PBEsol ΔSCF on r2SCAN+rVV10 geometries gives an N atom (in a molecule with no bond to the surface; bonded to H and 2 C; accepting an H bond from O, donating an H bond to O) of intact adsorbed HNEtMe on (101) surface of α-cristobalite SiO2 with a single-silanol density of 4.9 nm⁻² (surface concentration Γ = 0.61 nm⁻²) (remark: not checked against measurements; at best metastable, as a reacted form is lower) a core-level N 1s binding-energy shift (relative to N bonded to H and 2 C in gaseous HNEtMe) of 0.76 eV.